First-principles data

Crystal; Space group; Method; Formation enthalpy [eV per atom]
ZrTiSn2Se8; No. 10; LDA; -0.8